When Tc on Ga's site in β-Ga2O3 [C2/m] (charge +2, spin 1, on the Ga site with 6 O at a mean 2.00 Å, about C1 symmetry, nucleus: Ga with 4 O at 1.81 to 1.91 Å, 3.41 Å from the atom with the most spin) is calculated with PBEsol on HSE06 geometries (remark: the isotropic part lacks core polarization), the isotropic hf interaction constant a of ⁶⁹Ga is 21.7 MHz and the Ga-69 dipolar hyperfine constant A_dip (A∥ = A_iso + 2A_dip) is 1.97 MHz.